Calculations on Be substituting for Al at an a-type threading edge dislocation (TED) in AlN (space group P63mc) (Burgers vector 1/3⟨11-20⟩, line along [0001], glide plane (1-100), core structure: 4 ring, one defect per 10.0 Å of line) with DFT (r2SCAN) yield a distance from Be to its nearest atom (at the core, charge -1) of 1.62 Å, a Löwdin charge of Be (at the core, charge -1) of 1.59 e, a distance of its best site from the core's centre (charge -1) of 2.4 Å and an excess Voronoi volume of its best site in the clean core (charge -1) of -0.9 %.